Calculated properties

Task: estimate the HSE06 result for Mg2LiAg [Fm-3m].
Answer: calculated band gap 0.0 eV

Q: What does HSE06 give for In3Ga [Pm-3m] (on the lattice of In3Sn)?
A: The calculated band gap is 0.0 eV.

Task: estimate the HSE06 result for Cd4ZnSTe4 [R3m] (-1.5% biaxial strain in the (11-20) plane).
Answer: calculated band gap 1.2 eV

Q: What does PBEsol give for Ga5AlN2P4 [P3m1] (-0.8% biaxial strain in the (11-20) plane)?
A: The calculated band gap is 0.0 eV.

Q: What does PBEsol+SOC give for EuMg₂Ag [Cmcm, #63]?
A: The calculated band gap is 0.0 eV.

Q: What does BEEF-vdW give for GdScO₃ [Pnma, #62] (-1% uniaxial strain parallel to [001])?
A: The calculated band gap is 3.3 eV.

Q: What does M11-L give for La3CaAu [Pm-3m] (on the lattice of Sr3CaAu)?
A: The calculated band gap is 0.0 eV.

Task: estimate the M06-SX result for SbSeO [I4/mmm].
Answer: calculated band gap 0.7 eV

Q: What does HSE03 give for CaMgPH [R-3m, #166] ((11-20) biaxial strain, ε = -1%)?
A: The calculated band gap is 1.8 eV.

Q: What does HSE06+D3(BJ) give for CdPbSeTe [P3m1] (at 4.5 GPa)?
A: The calculated band gap is 0.4 eV.

Task: estimate the HSE06 result for SrPb₅Te₆ [C2/m, #12] (using the SrSn₅Te₆ cell parameters).
Answer: calculated band gap 1.4 eV

Task: estimate the PBEsol+DMFT result for Cu2CoHfSe4 [I-42m].
Answer: calculated band gap 1.3 eV

Q: What does r²SCAN0 give for BeZn₂Te₃ [P3m1, #156]?
A: The calculated band gap is 3.6 eV.

Task: estimate the BEEF-vdW result for CuAg2C3N3S3 [Cm] (+3.6% biaxial strain in the (001) plane).
Answer: calculated band gap 1.9 eV

In the lab, Bi2Te2Se (R-3m) shows a band gap of 0.3 eV.
Q: What does HISS give for Bi₂Te₂Se [Immm, #71]?
A: The calculated band gap is 0.6 eV.

Task: estimate the LDA result for CdSnN2 [R-3m].
Answer: calculated band gap 0.0 eV

When unstrained HfB2 (P6/mmm) is measured, the band gap is 0 eV (a metal, no gap).
Q: What does PBEsol give for AlB2-type HfB2 [P6/mmm] (+2% uniaxial strain along [1-100], other dimensions held)?
A: The calculated band gap is 0.0 eV.

Q: What does PBEsol give for Mg2CdZn2S5 [I-4m2] (+3% biaxial strain in the (001) plane)?
A: The calculated band gap is 2.1 eV.

Task: estimate the r²SCAN+rVV10 result for WVTe₄ [R3m, #160] (remark: doubtful: the gap is so narrow that the bands may be crossed or inverted).
Answer: calculated band gap 0.1 eV

Q: What does HSE03+SOC give for Ba₄LiZn [P4/mmm, #123]?
A: The calculated band gap is 0.0 eV.

Q: What does DD-r²SCANH give for orthorhombic YAlO₃ (P = 9 GPa)?
A: The calculated band gap is 8.7 eV.

Task: estimate the DD-r²SCANH+SOC result for LiRhS2 [P-3m1].
Answer: calculated band gap 1.7 eV

As measured, As2O3 (phase not stated) has a band gap of 4.0 eV (approximate value).
Q: What does WC give for As₂O₃ [P31c, #159]?
A: The calculated band gap is 2.9 eV.

Task: estimate the PBEsol result for MgIn₂GeN₄ [I-4, #82] (using the MgGa₂GeN₄ cell parameters).
Answer: calculated band gap 1.6 eV